Task: estimate the r2SCAN meta-GGA result for the scandium carbide Sc₁₅C₁₉ in P4/mnc.
Answer: crystal elongation from the Wulff construction 1.28, degree of flatness of the equilibrium particle shape 1, percentage of total facet area from the dominant form in the equilibrium morphology 36 %, area-weighted mean surface energy from the Wulff construction 1.646 J m⁻², E_form (5 nm NP) -0.401 eV/atom and Wulff shape sphericity Ψ 0.93

Q: What does r2SCAN meta-GGA give for the iron cobalt germanide Fe₂Co₂Ge in R-3m?
A: The crystal elongation from the Wulff construction is 1, the degree of flatness of the equilibrium particle shape is 1, the area-weighted mean surface energy from the Wulff construction is 2.05 J m⁻², the E_form (5 nm NP) is 0.060 eV/atom and the Wulff shape sphericity Ψ is 0.95.

Task: estimate the r2SCAN meta-GGA result for Ce5Ga2Ge in I4/mcm.
Answer: crystal elongation from the Wulff construction 1, degree of flatness of the equilibrium particle shape 1.11 and E_form (5 nm NP) -0.381 eV/atom

Q: What does r2SCAN meta-GGA give for the hafnium zinc antimonide Hf₅ZnSb₃ in P6₃/mcm?
A: The crystal elongation from the Wulff construction is 1.19, the degree of flatness of the equilibrium particle shape is 1, the percentage of total facet area from the dominant form in the equilibrium morphology is 55 %, the area-weighted mean surface energy from the Wulff construction is 1.32 J m⁻², the E_form (5 nm NP) is -0.351 eV/atom and the Wulff shape sphericity Ψ is 0.93.

Q: What does r2SCAN meta-GGA give for ZrVP in Pnma?
A: The crystal elongation from the Wulff construction is 1.05, the degree of flatness of the equilibrium particle shape is 1, the percentage of total facet area from the dominant form in the equilibrium morphology is 27 %, the area-weighted mean surface energy from the Wulff construction is 2.215 J m⁻², the E_form (5 nm NP) is -0.954 eV/atom and the Wulff shape sphericity Ψ is 0.96.

Q: What does r2SCAN+rVV10 give for the cesium scandium telluride CsSc₃Te₄ in P6₃/mmc (remark: with most of the surface rearranged)?
A: The crystal elongation from the Wulff construction is 1, the degree of flatness of the equilibrium particle shape is 1.19, the area-weighted mean surface energy from the Wulff construction is 0.56 J m⁻², the E_form (5 nm NP) is -1.254 eV/atom and the Wulff shape sphericity Ψ is 0.93.

Q: What does r2SCAN meta-GGA give for calcium ferrite (Fe₂CaO₄)?
A: The crystal elongation from the Wulff construction is 1, the degree of flatness of the equilibrium particle shape is 1.27, the area-weighted mean surface energy from the Wulff construction is 1.149 J m⁻², the E_form (5 nm NP) is -2.043 eV/atom and the Wulff shape sphericity Ψ is 0.93.

Task: estimate the r2SCAN meta-GGA result for the Ni-Pt-Al compound Ni₃Pt₄Al in I4/mmm.
Answer: crystal elongation from the Wulff construction 1, degree of flatness of the equilibrium particle shape 1.03, area-weighted mean surface energy from the Wulff construction 1.86 J m⁻², E_form (5 nm NP) -0.214 eV/atom and Wulff shape sphericity Ψ 0.92

Task: estimate the r2SCAN+rVV10 result for the Ag-Sn compound Ag₄Sn in I4/m.
Answer: crystal elongation from the Wulff construction 1.02, degree of flatness of the equilibrium particle shape 1, area-weighted mean surface energy from the Wulff construction 1.037 J m⁻², E_form (5 nm NP) 0.159 eV/atom and Wulff shape sphericity Ψ 0.95

Task: estimate the r2SCAN+rVV10 result for the copper cadmium aluminum selenide CuCd₂AlSe₄ in I-42m.
Answer: crystal elongation from the Wulff construction 1.1, degree of flatness of the equilibrium particle shape 1, percentage of total facet area from the dominant form in the equilibrium morphology 41 %, area-weighted mean surface energy from the Wulff construction 0.55 J m⁻², E_form (5 nm NP) -0.611 eV/atom and Wulff shape sphericity Ψ 0.93

Task: estimate the r2SCAN meta-GGA result for Hf₄GeC₂ in Cmcm.
Answer: crystal elongation from the Wulff construction 1.11, degree of flatness of the equilibrium particle shape 1.03, percentage of total facet area from the dominant form in the equilibrium morphology 54 %, area-weighted mean surface energy from the Wulff construction 1.994 J m⁻², E_form (5 nm NP) -0.634 eV/atom and Wulff shape sphericity Ψ 0.89

Task: estimate the r2SCAN meta-GGA result for V₂SiO₅ in I4₁/amd.
Answer: crystal elongation from the Wulff construction 1, degree of flatness of the equilibrium particle shape 1.15, area-weighted mean surface energy from the Wulff construction 1.54 J m⁻², E_form (5 nm NP) -2.644 eV/atom and contribution of {001} to the surface area of the equilibrium crystal shape (ECS) 19.3 %

Q: What does r2SCAN+rVV10 give for the zinc gallium tin antimonide ZnGaSnSb₃ in Imm2?
A: The crystal elongation from the Wulff construction is 1.03, the degree of flatness of the equilibrium particle shape is 1.01, the percentage of total facet area from the dominant form in the equilibrium morphology is 25 %, the area-weighted mean surface energy from the Wulff construction is 0.648 J m⁻², the E_form (5 nm NP) is 0.060 eV/atom and the Wulff shape sphericity Ψ is 0.97.

Q: What does r2SCAN meta-GGA give for half-Heusler LaPtBi in F-43m?
A: The crystal elongation from the Wulff construction is 1, the degree of flatness of the equilibrium particle shape is 1, the percentage of total facet area from the dominant form in the equilibrium morphology is 56 %, the area-weighted mean surface energy from the Wulff construction is 0.883 J m⁻², the E_form (5 nm NP) is -0.973 eV/atom and the Wulff shape sphericity Ψ is 0.94.

Task: estimate the r2SCAN meta-GGA result for the chromium vanadium oxide Cr₂VO₆ in P4₂/mnm.
Answer: crystal elongation from the Wulff construction 1.55, degree of flatness of the equilibrium particle shape 1, percentage of total facet area from the dominant form in the equilibrium morphology 53 %, area-weighted mean surface energy from the Wulff construction 0.97 J m⁻², E_form (5 nm NP) -2.284 eV/atom and Wulff shape sphericity Ψ 0.91

Task: estimate the r2SCAN meta-GGA result for Sc₅As₄S in Immm.
Answer: crystal elongation from the Wulff construction 1.01, degree of flatness of the equilibrium particle shape 1.001, area-weighted mean surface energy from the Wulff construction 0.70 J m⁻², E_form (5 nm NP) -1.591 eV/atom and Wulff shape sphericity Ψ 0.81

Q: What does r2SCAN+rVV10 give for rock-salt EuTe?
A: The crystal elongation from the Wulff construction is 1, the degree of flatness of the equilibrium particle shape is 1, the percentage of total facet area from the dominant form in the equilibrium morphology is 100 %, the area-weighted mean surface energy from the Wulff construction is 0.501 J m⁻², the E_form (5 nm NP) is -1.813 eV/atom and the Wulff shape sphericity Ψ is 0.81.

Task: estimate the r2SCAN+rVV10 result for the scandium aluminum germanide ScAl₂Ge in I4/mmm.
Answer: crystal elongation from the Wulff construction 1.13, degree of flatness of the equilibrium particle shape 1, percentage of total facet area from the dominant form in the equilibrium morphology 27 %, area-weighted mean surface energy from the Wulff construction 1.361 J m⁻², E_form (5 nm NP) -0.271 eV/atom and Wulff shape sphericity Ψ 0.96

Q: What does r2SCAN meta-GGA give for the uranium hafnium tantalum carbide UHfTa₂C₄ in R3m?
A: The crystal elongation from the Wulff construction is 1.04, the degree of flatness of the equilibrium particle shape is 1, the percentage of total facet area from the dominant form in the equilibrium morphology is 100 %, the area-weighted mean surface energy from the Wulff construction is 1.642 J m⁻², the E_form (5 nm NP) is -0.528 eV/atom and the Wulff shape sphericity Ψ is 0.81.

Q: What does r2SCAN meta-GGA give for the Ti-V-Mo compound Ti₂VMo₂ in R-3m?
A: The crystal elongation from the Wulff construction is 1, the degree of flatness of the equilibrium particle shape is 1, the area-weighted mean surface energy from the Wulff construction is 2.437 J m⁻², the E_form (5 nm NP) is 0.222 eV/atom and the Wulff shape sphericity Ψ is 0.97.

Q: What does r2SCAN meta-GGA give for the Fe-Ni compound Fe₄Ni₅ in I4/mmm?
A: The crystal elongation from the Wulff construction is 1.002, the degree of flatness of the equilibrium particle shape is 1, the percentage of total facet area from the dominant form in the equilibrium morphology is 51 %, the area-weighted mean surface energy from the Wulff construction is 2.33 J m⁻², the E_form (5 nm NP) is 0.125 eV/atom and the Wulff shape sphericity Ψ is 0.95.

Q: What does r2SCAN meta-GGA give for Y₅Si₂B₈ in P4/mbm?
A: The crystal elongation from the Wulff construction is 1, the degree of flatness of the equilibrium particle shape is 1.235, the percentage of total facet area from the dominant form in the equilibrium morphology is 50 %, the area-weighted mean surface energy from the Wulff construction is 1.64 J m⁻², the E_form (5 nm NP) is -0.560 eV/atom and the Wulff shape sphericity Ψ is 0.94.

Task: estimate the r2SCAN meta-GGA result for Zr₂BN in Cmcm.
Answer: crystal elongation from the Wulff construction 1.02, degree of flatness of the equilibrium particle shape 1.267, percentage of total facet area from the dominant form in the equilibrium morphology 53 %, area-weighted mean surface energy from the Wulff construction 1.88 J m⁻², E_form (5 nm NP) -1.157 eV/atom and Wulff shape sphericity Ψ 0.86

Q: What does r2SCAN+rVV10 give for ThSiSe in I4/mmm?
A: The crystal elongation from the Wulff construction is 1, the degree of flatness of the equilibrium particle shape is 2.06, the percentage of total facet area from the dominant form in the equilibrium morphology is 48 %, the area-weighted mean surface energy from the Wulff construction is 0.90 J m⁻², the E_form (5 nm NP) is -1.178 eV/atom and the Wulff shape sphericity Ψ is 0.84.